Calculated properties

Task: estimate the HSE06 on r2SCAN geometries result for a Ga atom (bonded to 4 O; 3.92 Å from the defect) at an O vacancy (charge +2; the missing O was bonded to 3 Ga; nearest metals Ga at 1.8 Å, Ga at 2.0 Å, Ga at 2.3 Å, Ga at 2.5 Å and Ga at 3.2 Å) in a-InGaO (In:Ga = 1:5) (remark: such values missed their lab check; a learned potential made the glass; includes a lasting rearrangement of the glass).
Answer: nuclear quadrupole coupling constant C_Q of ⁷¹Ga -19.8 MHz